[DFT-PBEsol] BaIr2BP (I4mm), Ga replacing B (GaB), substituted fraction x = 1/5: average DOS within approximately ±0.4 eV of the Fermi level = 0.280 states/eV per atom
[DFT (r2SCAN)] Mg5ZnGe3O12 (P1): total (electronic + ionic) dielectric constant = 6.1